Computed values

With rev-vdW-DF2, we obtain for BH2 adsorbed on Rh(111) precovered with 23.8 B per nm² (1.01 nm² cell) (remark: the surface itself rearranges; the layer rearranges into a lower form than its reference; an adsorbed state may be short-lived; the layer has a lower arrangement that the search missed) a shortest B-B bond length at the adsorbate/surface interface of 1.72 Å, a shortest H-B distance (adsorbate H, surface B) of 1.32 Å and a longest boron-hydrogen bond length in the adsorbate of 1.34 Å.